Simulation summary

| Compound | Case | Theory | Remark | Result |
|---|---|---|---|---|
| methyl-functionalized amorphous SiO2 (model of SiOCH) with 2.8 Si-CH3/nm² and 1.4 OH/nm² | reaction Ru(tmm)(CO)3 → Ru(tmm)(CO)2* + CO (Ru(tmm)(CO)3 = tricarbonyl(trimethylenemethane)ruthenium) at a full inhibitor layer of benzoic acid (bound by PhCOOH + OH* → C7H5O2* + H2O; 0.7 per nm²), 1.45 nm² cell, gas at 10 Pa | transition-state theory on optB88-vdW//r2SCAN+rVV10 | not checked against measurements; one patch of a glass that a learned potential made; the slab may have a lower form; with estimated vibrations | log10 of the net rate per site in s⁻¹, ignoring competing reactions (150 °C) -11.0; log10 of the net rate per site in s⁻¹, ignoring competing reactions (250 °C) -9.0; log10 of the net rate per site in s⁻¹, ignoring competing reactions (350 °C) -7.7 |
| NH2/NH-terminated amorphous Si3N4 (4.3 NH2/nm², 4.3 NH/nm²) | reaction N-H* + SiMe2(nOct)(NMe2) → N-SiMe2(nOct)* + HNMe2 (SiMe2(nOct)(NMe2) = (dimethylamino)dimethyl(octyl)silane), 2.33 nm² cell, gas at 10 Pa | transition-state theory on optB88-vdW//r2SCAN+rVV10 | r2SCAN+rVV10 missed its lab check on sticking probabilities; its edge-sharing tetrahedra may be unusually reactive; one patch of a glass that a learned potential made; the slab has a lower form | log10 of the net rate per site in s⁻¹, ignoring competing reactions (150 °C) -7.3; log10 of the net rate per site in s⁻¹, ignoring competing reactions (250 °C) -6.8; log10 of the net rate per site in s⁻¹, ignoring competing reactions (350 °C) -6.5; log10 of the net rate per site in s⁻¹, ignoring competing reactions (450 °C) -6.3 |
| bare (0001) face of ruthenium | reaction [C5H6O2]H* + Ti(NMe2)4 → [C5H6O2]Ti(NMe2)3* + HNMe2 (Ti(NMe2)4 = tetrakis(dimethylamido)titanium) at a full inhibitor layer of acetylacetone (enol) (bound by Hacac → C5H7O2* + ½ H2; 2.5 per nm²), 1.57 nm² cell, gas at 10 Pa | transition-state theory on optB88-vdW//r2SCAN+rVV10 | not checked against measurements; with estimated vibrations | log10 of the net rate per site in s⁻¹, ignoring competing reactions (150 °C) -0.4; log10 of the net rate per site in s⁻¹, ignoring competing reactions (250 °C) -1.7; log10 of the net rate per site in s⁻¹, ignoring competing reactions (350 °C) -2.5 |
| a-Al2O3 with a surface OH coverage of 7.2 per nm² | reaction [C2H5O]* + Mo(CO)6 → [C2H5O]Mo(CO)5* + CO at a full inhibitor layer of ethanol (bound by EtOH + OH* → C2H5O* + H2O; 5.4 per nm²), less one molecule per cell,, 1.11 nm² cell, gas at 10 Pa | transition-state theory on ωB97M-V//r2SCAN+rVV10 | not checked against measurements; one patch of a glass that a learned potential made; the slab has a lower form; with estimated vibrations | log10 of the net rate per site in s⁻¹, ignoring competing reactions (150 °C) -12.2; log10 of the net rate per site in s⁻¹, ignoring competing reactions (250 °C) -9.9; log10 of the net rate per site in s⁻¹, ignoring competing reactions (350 °C) -8.4 |